First-principles data

We ran r²SCAN ΔSCF on an O atom (neighbours Ga at 1.94 Å (which has 5 O), Zn at 2.06 Å (4 O), In at 2.25 Å (5 O), In at 2.31 Å (5 O); 2.73 Å from the defect) at an O vacancy holding one H (charge +1; as H on metal; the missing O was bonded to 3 In and 1 Zn; nearest metals Zn at 2.0 Å, In at 2.0 Å, In at 2.7 Å, In at 3.1 Å and Ga at 3.3 Å) in InGaZnO4 quenched into the amorphous state at 3 K ps⁻¹ (remark: not checked against measurements; a learned potential made the glass; without the cell's charged background, about 0.2 eV higher per unit of positive charge) and found that its core-level O 1s binding-energy shift (relative to its element's mean in the defect-free film) is 0.17 eV. We ran r²SCAN ΔSCF on r²SCAN+rVV10 geometries on an O atom (in C6H20HfLaN3O2; bonded to Hf and La) of the adsorbed product of the step La-O-H* + Hf(NMe2)4 → La-O-Hf(NMe2)3* + HNMe2 (earlier: LaCp3 binds at O-H and loses Cp as CpH, then H2O replaces the grafted group's Cp with OH, releasing CpH (twice)) on (101) face of alpha-cristobalite SiO2 carrying 4.9 hydroxyls per square nanometre as single silanols (coverage = 0.61/nm2) (remark: not checked against measurements; the product may have lower forms) and found that its core-level O 1s binding-energy shift (relative to O bonded to 2 H in gaseous H2O) is -5.05 eV, its initial-state part of the O 1s shift (relative to O bonded to 2 H in gaseous H2O) is -1.10 eV and its final-state (screening) part of the O 1s shift (relative to O bonded to 2 H in gaseous H2O) is -3.95 eV. When an O atom (bonded to 1 Si at 1.54 Å; 0.0 Å from the defect's centre; 0.7 Å into the amorphous SiO2 from the interface) at an O dangling bond (backed by one Si) (charge -1; 0.7 Å into the amorphous SiO2 from the interface) in a stack of non-crystalline SiO2 on top of a single MoS2 monolayer is calculated with r²SCAN ΔSCF on HSE06+D3(BJ) geometries (remark: atoms' shifts narrowly missed their lab check; one small model of the interface), the core-level O 1s binding-energy shift (relative to the same atom without the defect) is -4.75 eV. When an O atom (of a hydroxyl; neighbours Zn at 2.12 Å (which has 4 O), In at 2.20 Å (5 O), In at 2.27 Å (4 O); H at 0.985 Å; 0.99 Å from the defect) at interstitial H (charge -1; as a hydroxyl; nearest metals In at 2.5 Å, Zn at 2.7 Å, In at 2.7 Å, In at 2.8 Å and Zn at 3.1 Å) in a-In–Ga–Zn–O with cation ratio In:Ga:Zn = 3:1:1 is calculated with r²SCAN ΔSCF (remark: a learned potential made the glass; it may ionize in a larger cell; metals trap two of the electrons, and in HSE06 such forms are almost never as stable as charge +1; without the cell's charged background, about 0.2 eV higher per unit of positive charge), the core-level O 1s binding-energy shift (relative to its element's mean in the defect-free film) is 1.32 eV. We ran r²SCAN ΔSCF on an O atom (of a hydroxyl; neighbours Zn at 2.07 Å (which has 4 O), Zn at 2.13 Å (4 O), Zn at 2.24 Å (4 O); H at 0.988 Å; 0.99 Å from the defect) at interstitial H (charge -1; as a hydroxyl; nearest metals Zn at 2.2 Å, Zn at 2.4 Å, Zn at 2.4 Å, Zn at 2.4 Å and Zn at 2.4 Å) in amorphous indium-zinc oxide (1:3 In:Zn) (remark: a learned potential made the glass; it may ionize in a larger cell; metals trap two of the electrons, and in HSE06 such forms are almost never as stable as charge +1; without the cell's charged background, about 0.2 eV higher per unit of positive charge) and found that its core-level O 1s binding-energy shift (relative to its element's mean in the defect-free film) is 1.00 eV. We ran r²SCAN ΔSCF on HSE06 geometries on an O atom (bonded to 4 Zr at 2.12 to 2.35 Å; 4.0 Å into the amorphous ZrO2 from the SiO2/ZrO2 interface nearest the channel's upper face) in a stack of ZrO2/SiO2 on Si(001) (remark: atoms' shifts narrowly missed their lab check; one small model of the interface; a final state kept from drawing electrons into an empty level; includes this model's interface dipole) and found that its core-level O 1s binding-energy shift (relative to the mean line inside the amorphous SiO2 on the channel's upper face) is -1.67 eV. We ran PBEsol ΔSCF on r²SCAN+rVV10 geometries on an O atom (bonded to 3 W of the surface) of adsorbed atomic O on bare W(110) (coverage 0.88 per nm²) (remark: not checked against measurements) and found that its core-level O 1s binding-energy shift (relative to O bonded to 2 H in gaseous H2O, after adding the adsorbate-free surface's work function) is -4.18 eV. We ran HSE06 ΔSCF on r²SCAN+rVV10 geometries on an O atom (bonded to H and C, and to Mg of the surface) of intact adsorbed HCOOH on bare MgO(100) (coverage 0.71 per nm²) (remark: not checked against measurements; at best metastable, as a reacted form is lower) and found that its core-level O 1s binding-energy shift (relative to O bonded to H and C in gaseous HCOOH) is -3.61 eV. When a F-for-O substitution paired with a Zr monovacancy in ZrHfO4 (Pc, monoclinic) (polar orthorhombic phase, Hf and Zr in alternate (001) planes, charge -1, on the O site with 2 Hf at 2.04 to 2.13 Å and 1 Zr at 2.17 Å, atom: O with 1 O at 1.49 Å and 1 Hf at 2.12 Å, 1.7 Å from the defect) is calculated with HSE06 ΔSCF on r²SCAN geometries (remark: such values missed their lab check), the core-level O 1s binding-energy shift (relative to the same site in the perfect crystal) is 1.39 eV and the core-level O 1s binding-energy shift (relative to the mean over O's sites in the perfect crystal) is 1.15 eV. We ran PBEsol ΔSCF on r²SCAN geometries on Au on Hf's site in monoclinic HfO2 (P21/c) (charge +1, atom: O with 1 Au at 1.98 Å and 2 Hf at 2.10 to 2.13 Å, 2.0 Å from the defect) (remark: such values missed their lab check; less sure, as charge may have moved towards the hole) and found that its core-level O 1s binding-energy shift (relative to the same site in the perfect crystal) is 0.93 eV and its core-level O 1s binding-energy shift (relative to the mean over O's sites in the perfect crystal) is 0.69 eV. When an O atom (neighbours Ga at 1.83 Å (which has 4 O), Ga at 1.83 Å (4 O), In at 2.11 Å (6 O)) in amorphous indium-gallium oxide (1:1 In:Ga) (defect-free, melt-quenched sample 1) is calculated with LAK ΔSCF on r²SCAN geometries (remark: not checked against measurements; a learned potential made the glass), the core-level O 1s binding-energy shift (relative to its element's mean in the defect-free film) is 1.07 eV. When an O atom (neighbours In at 2.07 Å (which has 6 O), In at 2.07 Å (5 O), In at 2.11 Å (6 O)) in amorphous indium-zinc oxide (5:1 In:Zn) (defect-free, melt-quenched sample 1) is calculated with HSE06 ΔSCF on r²SCAN geometries (remark: not checked against measurements; a learned potential made the glass), the core-level O 1s binding-energy shift (relative to its element's mean in the defect-free film) is -0.34 eV. When an O atom (bonded to 3 Al at 1.76 to 1.85 Å; 5.2 Å into the amorphous Al2O3 from the interface at the Ga face (0001) of GaN) in a stack of Al2O3 layer on the (0001) surface of GaN is calculated with PBEsol ΔSCF on HSE06 geometries (remark: atoms' shifts narrowly missed their lab check; one small model of the interface; the glass has partly ordered), the core-level O 1s binding-energy shift (relative to the mean line inside the amorphous Al2O3) is -0.07 eV, the initial-state part of the O 1s shift (relative to the mean line inside the amorphous Al2O3) is -0.08 eV and the final-state (screening) part of the O 1s shift (relative to the mean line inside the amorphous Al2O3) is 0.01 eV. We ran HSE06 ΔSCF on r²SCAN+rVV10 geometries on an O atom (in OH; bonded to H, and to Si of the surface; accepting an H bond from O) of reacted H2O2 (split into 2 × OH (on Si)) on Si(100)-(2×1) with every dimer capped by one OH and one H, the OH groups aligned on one side of the row (coverage = 0.85/nm2) (remark: not checked against measurements; other products may be lower) and found that its core-level O 1s binding-energy shift (relative to O bonded to H and O in gaseous H2O2) is -3.69 eV. We ran r²SCAN ΔSCF on an O atom (of a hydroxyl; neighbours In at 2.10 Å (which has 5 O), In at 2.24 Å (6 O); H at 0.982 Å; 0.98 Å from the defect) at interstitial H (charge -1; as a hydroxyl; nearest metals In at 2.5 Å, In at 2.5 Å, In at 2.8 Å, In at 3.0 Å and In at 3.1 Å) in amorphous indium-gallium oxide (3:1 In:Ga) (remark: a learned potential made the glass; it may ionize in a larger cell; metals trap two of the electrons, and in HSE06 such forms are almost never as stable as charge +1; includes a lasting rearrangement of the glass; without the cell's charged background, about 0.2 eV higher per unit of positive charge) and found that its core-level O 1s binding-energy shift (relative to its element's mean in the defect-free film) is 0.56 eV. We ran PBEsol ΔSCF on HSE06 geometries on an O atom (bonded to 2 Si at 1.61 to 1.63 Å with an angle of 134°; 0.4 Å into the amorphous HfO2 from the SiO2/HfO2 interface nearest the channel's upper face) in a stack of HfO2/SiO2 on a (110)-oriented silicon substrate (remark: atoms' shifts narrowly missed their lab check; one small model of the interface; includes this model's interface dipole) and found that its core-level O 1s binding-energy shift (relative to the mean line inside the amorphous SiO2 on the channel's upper face) is 0.44 eV, its initial-state part of the O 1s shift (relative to the mean line inside the amorphous SiO2 on the channel's upper face) is 0.45 eV and its final-state (screening) part of the O 1s shift (relative to the mean line inside the amorphous SiO2 on the channel's upper face) is -0.01 eV. We ran r²SCAN ΔSCF on an O atom (neighbours Ga at 1.88 Å (which has 5 O), In at 2.09 Å (5 O), In at 2.23 Å (6 O)) in a-In–Ga–Zn–O with cation ratio In:Ga:Zn = 2:2:1 (defect-free, melt-quenched sample 1) (remark: not checked against measurements; a learned potential made the glass) and found that its core-level O 1s binding-energy shift (relative to its element's mean in the defect-free film) is -0.43 eV. We ran HSE06 ΔSCF on r²SCAN geometries on an O atom (neighbours Ga at 1.84 Å (which has 4 O), Zn at 1.95 Å (4 O), Zn at 1.95 Å (4 O), Zn at 2.41 Å (4 O); 2.58 Å from the defect) at an O vacancy holding one H (charge +1; as H on metal; the missing O was bonded to 1 In and 2 Zn; nearest metals Zn at 1.8 Å, Zn at 1.9 Å, In at 2.8 Å, Zn at 2.8 Å and Zn at 3.3 Å) in a-In–Ga–Zn–O with cation ratio In:Ga:Zn = 1:1:2 (remark: not checked against measurements; a learned potential made the glass; without the cell's charged background, about 0.2 eV higher per unit of positive charge) and found that its core-level O 1s binding-energy shift (relative to its element's mean in the defect-free film) is 0.48 eV. When an O atom (of a hydroxyl; neighbours Zn at 1.93 Å (which has 4 O), Zn at 2.06 Å (4 O); H at 0.988 Å; 0.99 Å from the defect) at interstitial H (charge -1; as a hydroxyl; nearest metals Zn at 2.4 Å, Zn at 2.4 Å, Zn at 2.6 Å, Zn at 2.6 Å and Zn at 3.3 Å) in amorphous Ga-Zn oxide (Ga:Zn = 1:5) is calculated with LAK ΔSCF on r²SCAN geometries (remark: a learned potential made the glass; it may ionize in a larger cell; metals trap two of the electrons, and in HSE06 such forms are almost never as stable as charge +1; includes a lasting rearrangement of the glass; without the cell's charged background, about 0.2 eV higher per unit of positive charge), the core-level O 1s binding-energy shift (relative to its element's mean in the defect-free film) is 0.53 eV. We ran LAK ΔSCF on r²SCAN geometries on an O atom (neighbours Zn at 2.05 Å (which has 4 O), In at 2.13 Å (5 O), In at 2.13 Å (5 O), In at 2.14 Å (6 O); 2.67 Å from the defect) at an O vacancy (charge 0; the missing O was bonded to 3 In and 1 Zn; nearest metals Zn at 1.9 Å, In at 2.1 Å, In at 2.2 Å, In at 2.7 Å and Zn at 3.3 Å) in amorphous In-Zn oxide (In:Zn = 1:1) (remark: not checked against measurements; a learned potential made the glass; the structure isn't a minimum in HSE06; it may ionize in a larger cell) and found that its core-level O 1s binding-energy shift (relative to its element's mean in the defect-free film) is -0.07 eV. When an O atom (bonded to 4 Hf at 2.05 to 2.22 Å; 2.6 Å from the defect's centre; 4.5 Å into the monoclinic HfO2(010) from the electrode's outer plane) at interstitial O (2.0 Å into the monoclinic HfO2(010) from the electrode's outer plane) in a stack of monoclinic HfO2(010) between TiN(001) electrodes with 3.7 more O per nm² is calculated with LAK ΔSCF on r²SCAN geometries (remark: atoms' shifts narrowly missed their lab check; one small model of the interface; includes a wider rearrangement of the stack; the shift's zero is unsure by a few tenths of an eV), the core-level O 1s binding-energy shift (relative to the mean line 3 to 5.5 Å from the metal in the monoclinic HfO2(010) without the defect) is 0.43 eV. We ran HSE06 ΔSCF on r²SCAN geometries on an O interstitial in rutile SnO2 (charge 0, atom: O with 3 Sn at 2.05 to 2.10 Å and 1 O at 2.56 Å, 2.6 Å from the defect) (remark: such values missed their lab check) and found that its core-level O 1s binding-energy shift (relative to the perfect crystal) is -0.18 eV. When an Ag-for-Al substitution in alpha-Al2O3 (R-3c, rhombohedral) (charge -2, atom: O with 3 Al at 1.77 to 1.86 Å and 1 Ag at 2.08 Å, 2.1 Å from the defect) is calculated with r²SCAN ΔSCF (remark: such values missed their lab check), the core-level O 1s binding-energy shift (relative to the perfect crystal) is -1.59 eV, the initial-state part of the O 1s shift (relative to the perfect crystal) is -1.53 eV and the final-state (screening) part of the O 1s shift (relative to the perfect crystal) is -0.06 eV. When an O atom (bonded to 2 Hf at 2.11 to 2.27 Å and 2 Zr at 2.15 to 2.22 Å; 2.5 Å from the defect's centre; 5.0 Å into the orthorhombic Hf0.5Zr0.5O2 from the interface) at an O vacancy (charge 0; 5.7 Å into the orthorhombic Hf0.5Zr0.5O2 from the interface) in a stack of orthorhombic Hf0.5Zr0.5O2(100) on amorphous SiO2 is calculated with PBEsol ΔSCF on HSE06 geometries (remark: atoms' shifts narrowly missed their lab check; one small model of the interface; the alloy is an ordered stand-in), the core-level O 1s binding-energy shift (relative to the same atom without the defect) is 0.06 eV, the initial-state part of the O 1s shift (relative to the same atom without the defect) is 0.14 eV and the final-state (screening) part of the O 1s shift (relative to the same atom without the defect) is -0.08 eV. We ran HSE06 ΔSCF on r²SCAN geometries on an O atom (of a hydroxyl; neighbours Zn at 1.99 Å (which has 4 O), Zn at 2.03 Å (4 O), Zn at 2.09 Å (4 O); H at 0.967 Å; 0.97 Å from the defect) at interstitial H (charge +1; as a hydroxyl; nearest metals Zn at 2.5 Å, Zn at 2.5 Å, Zn at 2.5 Å, Ga at 3.2 Å and Ga at 3.2 Å) in a-In–Ga–Zn–O with cation ratio In:Ga:Zn = 1:2:1 (remark: a learned potential made the glass; without the cell's charged background, about 0.2 eV higher per unit of positive charge) and found that its core-level O 1s binding-energy shift (relative to its element's mean in the defect-free film) is 1.70 eV. We ran r²SCAN ΔSCF on a Zr monovacancy paired with interstitial H in baddeleyite (ZrO2) (charge -3, atom: O with 1 H at 0.99 Å and 2 Zr at 2.09 to 2.18 Å, 1.0 Å from the defect) (remark: such values missed their lab check) and found that its core-level O 1s binding-energy shift (relative to the same site in the perfect crystal) is 0.62 eV, its core-level O 1s binding-energy shift (relative to the mean over O's sites in the perfect crystal) is 0.39 eV, its initial-state part of the O 1s shift (relative to the same site in the perfect crystal) is -0.11 eV and its final-state (screening) part of the O 1s shift (relative to the same site in the perfect crystal) is 0.73 eV. When an O atom (bonded to 3 Al at 1.73 to 1.89 Å; 2.7 Å from the defect's centre; 5.2 Å into the amorphous Al2O3 from the interface at the Ga face (0001) of Al0.25Ga0.75N) at an O vacancy (charge +2; 3.2 Å into the amorphous Al2O3 from the interface at the N face (000-1) of Al0.25Ga0.75N) in a stack of Al2O3 on Al0.25Ga0.75N(0001) is calculated with PBEsol ΔSCF on HSE06 geometries (remark: atoms' shifts narrowly missed their lab check; one small model of the interface; the glass has partly ordered; includes a wider rearrangement of the stack; atoms move off their sites), the core-level O 1s binding-energy shift (relative to the mean line inside the amorphous Al2O3 without the defect) is 1.45 eV, the initial-state part of the O 1s shift (relative to the mean line inside the amorphous Al2O3 without the defect) is 1.28 eV and the final-state (screening) part of the O 1s shift (relative to the mean line inside the amorphous Al2O3 without the defect) is 0.17 eV. We ran HSE06 ΔSCF on r²SCAN geometries on a Sn-for-Zn substitution paired with a Sn-for-Zn substitution in wurtzite ZnO (charge +2, atom: O with 1 Sn at 2.02 Å and 3 Zn at 2.06 to 2.07 Å, 2.0 Å from the defect) (remark: such values missed their lab check) and found that its core-level O 1s binding-energy shift (relative to the perfect crystal) is 1.45 eV. We ran r²SCAN ΔSCF on an O atom (neighbours In at 2.07 Å (which has 6 O), In at 2.08 Å (5 O), In at 2.19 Å (3 O); 3.32 Å from the defect) at an O vacancy holding one H (charge -1; as H on metal; the missing O was bonded to 3 In; nearest metals In at 1.4 Å, In at 2.1 Å, In at 2.3 Å, Zn at 2.9 Å and Zn at 3.3 Å) in amorphous In-Ga-Zn oxide (In:Ga:Zn = 4:2:3) (remark: not checked against measurements; a learned potential made the glass; it may ionize in a larger cell; metals trap two of the electrons, and in HSE06 such forms are almost never as stable as charge +1; without the cell's charged background, about 0.2 eV higher per unit of positive charge) and found that its core-level O 1s binding-energy shift (relative to its element's mean in the defect-free film) is -0.86 eV. We ran HSE06 ΔSCF on r²SCAN geometries on a Sn-for-La substitution in hexagonal La2O3 (charge -1, atom: O with 5 La at 2.41 to 2.85 Å, 3.1 Å from the defect) (remark: such values missed their lab check) and found that its core-level O 1s binding-energy shift (relative to the same site in the perfect crystal) is -0.38 eV and its core-level O 1s binding-energy shift (relative to the mean over O's sites in the perfect crystal) is -0.64 eV. When an O atom (bonded to 3 Hf at 2.09 to 2.33 Å and 1 Ta at 2.10 Å; 2.0 Å into the amorphous HfO2 from the electrode's outer plane) in a stack of amorphous HfO2 between TaN(001) electrodes with 4.8 more O per nm² is calculated with PBEsol ΔSCF on r²SCAN geometries (remark: atoms' shifts narrowly missed their lab check; one small model of the interface; the stack has a lower, rebuilt form; the shift's zero is unsure by a few tenths of an eV), the core-level O 1s binding-energy shift (relative to the mean line 3 to 5.5 Å from the metal in the amorphous HfO2) is 0.08 eV, the initial-state part of the O 1s shift (relative to the mean line 3 to 5.5 Å from the metal in the amorphous HfO2) is 0.27 eV and the final-state (screening) part of the O 1s shift (relative to the mean line 3 to 5.5 Å from the metal in the amorphous HfO2) is -0.19 eV. When an O atom (neighbours Zn at 2.03 Å (which has 4 O), Zn at 2.03 Å (4 O), In at 2.13 Å (6 O), In at 2.25 Å (6 O)) in a-In–Ga–Zn–O with cation ratio In:Ga:Zn = 2:1:1 (defect-free, melt-quenched sample 4) is calculated with HSE06 ΔSCF on r²SCAN geometries (remark: not checked against measurements; a learned potential made the glass), the core-level O 1s binding-energy shift (relative to its element's mean in the defect-free film) is -0.31 eV.